L12 Ni₃Fe / SevenNet-0 (machine-learned potential) / heat of formation: -0.04 eV/atom
Al₂O₃ [R3m, #160], Zn_Al (6-fold site), 1 in 14 / GGA-PBEsol / total magnetization of the cell: 0.926 μ_B / maximum atom-resolved spin moment: 0.102 μ_B